NbTi$_{5}$Zn$_{6}$ [No. 71], (001) facet, t$_{film}$ = 5.9 Å
functional: MACE-MPA-0 (machine-learned potential)
surface energy γ: 1.59 J m-2

AlCu$_{2}$Zr$_{5}$ [No. 139], (100) facet, t$_{film}$ = 8.6 Å
functional: HSEsol
remark: doubtful: it includes the strain energy of another functional's geometry
surface energy γ: 1.81 J m-2

BaPZn [No. 12]
functional: PET-MAD-S 1.6 (machine-learned potential)
volume per atom: 27.7 Å³ per atom

N$_{3}$Sr$_{2}$Ta [No. 15], (001) facet, t$_{film}$ = 18.7 Å
functional: HSE06 hybrid DFT
electron affinity (EA): 1.80 eV

HoH3O3 [P63/m], (0001) surface, 3.5 Å film
functional: HSE03
ionization potential: 6.57 eV

ordered CdS$_{0.75}$Se$_{0.25}$ [No. 12], (010) facet, t$_{film}$ = 3.9 Å
functional: DFT (PBEsol)
electron affinity (EA): 4.33 eV

YRuRhSn [F-43m]
functional: OFR2
theoretical E$_{gap}$: 0.00 eV

barium orthogermanate [No. 139], (001) facet, t$_{film}$ = 19.4 Å
functional: HSEsol
theoretical lowest direct band-gap energy E$_{dir}$: 3.526 eV